With DFT-HSE06, we obtain for a hydrogen interstitial defect adjacent to a hydrogen interstitial defect in cubic Y2O3 (Ia-3, No. 206) (charge +1, spin 1/2, about C1 symmetry, nucleus: O with 4 Y at 2.26 to 2.33 Å and 1 H at 2.33 Å, 2.33 Å from the atom with the most spin) (remark: this charge is never the stable one) a PAW-sphere p spin population of the atom of 0.086 electrons.
With PBEsol on HSE06 geometries, we obtain for a tantalum-on-hafnium substitution adjacent to a zirconium-on-hafnium substitution in o-HfO2 (Pca21, No. 29) (charge 0, spin 1/2, about C1 symmetry, nucleus: O with 3 Hf at 2.03 to 2.14 Å, 3.47 Å from the atom with the most spin) (remark: the electron may be partly the host's own) an isotropic hyperfine interaction with the oxygen-17 nucleus of -7.82 MHz, an A_dip(¹⁷O) (A∥ = A_iso + 2A_dip) of -0.95 MHz, a ¹⁷O NQCC of 1.57 MHz and an integrated spin magnetization in the atom's Voronoi volume of 0.013 electrons.
With DFT-r2SCAN, we obtain for a Zn atom (bonded to 4 O; 3.96 Å from the defect) at an O vacancy (charge 0; the missing O was bonded to 3 In and 1 Ga; nearest metals In at 1.7 Å, In at 2.3 Å, Ga at 2.5 Å, Ga at 2.8 Å and In at 2.8 Å) in amorphous phase of In-Ga-Zn-O with 2:3:1 cation stoichiometry (remark: such values missed their lab check; a learned potential made the glass) a C_Q (e²qQ/h) of ⁶⁷Zn of 22.1 MHz and an electric-field-gradient (EFG) asymmetry η of 0.38.
Calculations on an O atom (bonded to 3 Si at 1.80 to 1.90 Å; 2.6 Å from the defect's centre; 0.4 Å into the 4H-SiC from the interface at the C face (000-1) of 4H-SiC) at a Si vacancy (charge +1; spin moment 1 μB; 1.4 Å into the 4H-SiC from the interface at the C face (000-1) of 4H-SiC) in a stack of SiO2 on polar 4H-SiC surfaces with DFT-HSE06 (remark: one small model of the interface; atoms move off their sites) yield an oxygen partial atomic charge (IAO scheme, ground state) of -0.80 e.
Calculations on an O atom (bonded to 3 In; 2.65 Å from the defect) at an O vacancy holding one H (charge +1; as H on metal; the missing O was bonded to 3 In; nearest metals In at 1.9 Å, In at 2.0 Å, In at 2.1 Å, Zn at 3.5 Å and In at 3.5 Å) in amorphous In-Zn-O with In:Zn = 5:1 with DFT-r2SCAN (remark: such values missed their lab check; a learned potential made the glass) yield a NQCC C_Q for ¹⁷O of 6.11 MHz and an electric-field-gradient (EFG) asymmetry η of 0.40.
With r2SCAN+rVV10, we obtain for the reaction MoO2Cl2 → MoO2Cl* + Cl* (dissociative adsorption) on Mo(110), with half a layer of O in threefold hollows (2×1) (1.12 nm² cell) (remark: not checked against measurements) a best-site reaction energy, separated reactants to product (best of the sites found) of -2.86 eV.
With r2SCAN on r2SCAN+rVV10 geometries, we obtain for an unsupported 6-cation-layer ZrO2 (101) slab cleaved from the tetragonal P42/nmc phase (Miller indices w.r.t. a = 3.6, b = 3.6, c = 5.2 Å, 1 by 2 supercell, clean, 1 V_O and 2 La_Zr per 91 Å², dopants in the outermost cation plane) (remark: the same calculation in r2SCAN+rVV10 missed its lab check; the doped film is only metastable with the dopants in the middle) a La segregation energy with respect to the middle of the slab (negative values favour segregation) of -1.698 eV per La.
With r2SCAN on r2SCAN+rVV10 geometries, we obtain for the reaction B-O + HBr → B-Br + H-O of one molecule with one B-O bond in borophosphosilicate glass with three B and two P to 14 Si (modelled as Si28B6P4O75) (lowest found in a search over such bonds) (remark: the same calculation in r2SCAN+rVV10 missed its lab check on reaction energies; the glass is a bond-switching model; the attacked bond doesn't fully break) an energy of reaction from the separated gas molecule and glass, negative when energetically favored of 0.03 eV.